Computed values

Within PBE, the (110) face of ZrTiSi4 in F222 (4.3 Å thick) is found to have a surface energy σ of 1.73 J/m^2. Hg3Zn4Se2Te5 in Cm was studied in LDA, where its calculated energy separation between the highest filled and lowest empty states equals 0.000 eV. Within vdW-DF, the (110) face of CoNiB in Fmmm (7.1 Å thick) (remark: doubtful: it includes the strain energy of another functional's geometry) is found to have a surface energy σ of 2.27 J/m^2. Within PBE+D3(BJ), the (100) face of HgZn2Se3 in Imm2 (8.2 Å thick) is found to have an electron affinity χ of 4.19 eV.